Q: What does r²SCAN+rVV10 give for a free-standing (111) film of 10 cation layers cut from polar orthorhombic (Pca21) HfO2 (polar axis c, with 4 H2O taken up on each face and 1 × (H⁺ taken off on the positive face and H⁺ added on the negative face) per 45 Å² cell) (remark: not checked against measurements)?
A: The interlayer relaxation between cation layers 1 and 2 relative to the bulk (numbered from the positive polar surface) is 0.1 %, the interlayer relaxation between cation layers 2 and 3 relative to the bulk (numbered from the positive polar surface) is 0.0 %, the interlayer relaxation between cation layers 3 and 4 relative to the bulk (numbered from the positive polar surface) is 0.0 %, the interlayer relaxation between cation layers 4 and 5 relative to the bulk (numbered from the positive polar surface) is 0.0 %, the interlayer relaxation between cation layers 5 and 6 relative to the bulk (numbered from the positive polar surface) is 0.0 % and the interlayer relaxation between cation layers 6 and 7 relative to the bulk (numbered from the positive polar surface) is 0.0 %.

Task: estimate the r²SCAN+rVV10 result for a substrate-free Hf0.5Zr0.5O2 film with a thickness of 6 cation layers, cut parallel to the (010) plane of the polar Pca21 crystal (each surface takes up 2 O as peroxide per 27 Å² cell, polar direction c, Hf and Zr ordered in alternate layers) (remark: not checked against measurements).
Answer: bulk-referenced out-of-plane strain between cation planes 1 and 2 (labeled from the higher-vacuum-level side) 0.4 %, bulk-referenced out-of-plane strain between cation planes 2 and 3 (labeled from the higher-vacuum-level side) -0.1 %, bulk-referenced out-of-plane strain between cation planes 3 and 4 (labeled from the higher-vacuum-level side) 0.4 %, bulk-referenced out-of-plane strain between cation planes 4 and 5 (labeled from the higher-vacuum-level side) -0.5 % and bulk-referenced out-of-plane strain between cation planes 5 and 6 (labeled from the higher-vacuum-level side) 4.1 %